Simulation summary

Within r2SCAN, Mo2S (P4/nmm) is found to have an average volume per atom of 16.8 Å^3/atom.
ZrSeS (P3m1) was studied in HSE06, where its calculated direct gap E_g^dir equals 2.05 eV.
Within r2SCAN+rVV10, W2OsTe4 (P1) is found to have a magnetization M of 0.00 μ_B/atom.
Within r2SCAN, Pb2Cu (P42/mnm) is found to have a ratio of the second-largest to the largest principal plasma energy of 0.94, a total solar absorptance of a smooth, flat surface of 27 %, a luminous transmittance in daylight (10 nm film) of 15 %, a negative of the ratio of the real to the imaginary part of the permittivity at 633 nm of 0.71, a reflectivity R(λ = 633 nm) of 75 % and a reflectivity difference ΔR between polarisations at λ = 633 nm of 4 points.
Within r2SCAN+rVV10, NaGeS2 (R-3m) is found to have a current spin polarization P (majority minus minority) of 0.00 %, a √⟨v_F²⟩ of 4.24 10⁵ m/s, an ω_p,min over all directions of 1.76 eV, a bulk resistivity times mean free path, ρ_0λ of 19.2 10⁻¹⁶ Ω m², a (ρλ)_min (best transport axis) of 14.6 10⁻¹⁶ Ω m² and a ρ × λ (worst-case axis) of 53.3 10⁻¹⁶ Ω m².
Within Meep, on r2SCAN, Tc3CO (P-3m1) is found to have an extinction ratio of the wire grid at 365 nm of 46.0 dB and a transmission of the wire grid at 365 nm of 61 %.
Within Boltzmann transport in two models of scattering (r2SCAN's bands fitted to HSE06's, with spin-orbit coupling), ordered Sn0.75Ge0.25 (Pmn21) (temperature: 300, bands: hse06, doping: 20) is found to have a two-signed Seebeck coefficient at 300 K of 0.0 μV/K.
Within r2SCAN, Ta3Y2SmO12 (C2/c) is found to have a tensile modulus of 196 GPa.
ZnHgGeTe4 (I-4) was studied in r2SCAN+rVV10, where its shear modulus equals 17 GPa and its tensile modulus equals 44 GPa.
ordered W0.875Mo0.125Se2 (P-6m2) was studied in r2SCAN+rVV10, where its magnetization M equals 0.00 μ_B/atom.
The (210) surface of Zr3Si2 (P4/mbm) was studied in r2SCAN, where its γ_surf equals 2.23 J/m2.
Ba4GaSb3O12 (R-3m) was studied in r2SCAN+rVV10, where its magnetization M equals 0.00 μ_B/atom.